Calculated properties

[harmonic transition-state theory on rev-vdW-DF2] fragmentation of Ir(100)-bound SiH₂OC(CF₃)(CHC(CF₃)(O)) into SiH₂ and hexafluoroacetylacetonate (hfac) adsorbates, hfac: hexafluoroacetylacetonate (remark: this method missed its lab check on barriers; the saddle is mainly another motion than the bond's breaking; further bonds break past the saddle): log10 k_fwd (s⁻¹) at 200 °C = 10.4, log10 k_fwd (s⁻¹) at 300 °C = 10.8, log10 k_fwd (s⁻¹) at 400 °C = 11.2, log₁₀(k_−1/s⁻¹), reverse step, per site with θ = 1 for each reacting adsorbate, T = 300 °C = 8.2
[harmonic transition-state theory on rev-vdW-DF2] H₂O(ad) → OH(ad) + H(ad) on Cp/Ru(10-15) (Cp precoverage 1.8 × 10¹⁴ cm⁻²), supercell area of 1.69 nm² (remark: this method missed its lab check on clean surfaces' barriers): log10 k_fwd (s⁻¹) at 200 °C = 7.9, log10 k_fwd (s⁻¹) at 300 °C = 8.7, log10 k_fwd (s⁻¹) at 400 °C = 9.3, log₁₀(k_−1/s⁻¹), reverse step, per site with θ = 1 for each reacting adsorbate, T = 300 °C = -1.1
[harmonic transition-state theory on rev-vdW-DF2] CH₃CH₂I* → CH₂CH₂I* + H* on Rh(111) with 2.5 nm⁻² of preadsorbed N,N'-dimethylacetamidinate, 1.57 nm² cell, Me-amd: N,N'-dimethylacetamidinate (remark: this method missed its lab check on clean surfaces' barriers; may be too fast, as any rise to the separated fragments isn't counted; a reactant or product has no intact minimum): log10 k_fwd (s⁻¹) at 200 °C = 3.4, log10 k_fwd (s⁻¹) at 300 °C = 5.0, log10 k_fwd (s⁻¹) at 400 °C = 6.2, log₁₀ of the reaction probability per gas-surface collision at 300 °C, without blocking by the layer = -2.4
[harmonic transition-state theory on RPBE//rev-vdW-DF2] Al(CH₃)₃* + MoCl₅* → Al(CH₃)₃Cl* + MoCl₄* on Mo(111) (remark: only an estimate, as no saddle converged; further bonds break past the saddle): 200 °C forward rate constant per site at unit coverages, log10(k/s⁻¹) = 6.0, 300 °C forward rate constant per site at unit coverages, log10(k/s⁻¹) = 7.0, 400 °C forward rate constant per site at unit coverages, log10(k/s⁻¹) = 7.6, log₁₀(k_−1/s⁻¹), reverse step, per site with θ = 1 for each reacting adsorbate, T = 300 °C = 12.1